{"formula": "K2MgGe", "sg": "Cmcm", "xc": "r²SCANh", "cell volume per atom [Å³ per atom]": 34.9}
{"formula": "cubic K2BiPaO6", "sg": "F-43m, no. 216", "xc": "DFT-r2SCAN", "cell volume per atom [Å³ per atom]": 15.5}
{"formula": "RbCu3O4", "sg": "P4/mmm", "xc": "r²SCAN+U+rVV10", "cell volume per atom [Å³ per atom]": 15.4}
{"formula": "trigonal BaCuAl3Si3O12", "sg": "P-3, no. 147", "xc": "DFT-r2SCAN", "cell volume per atom [Å³ per atom]": 14.0}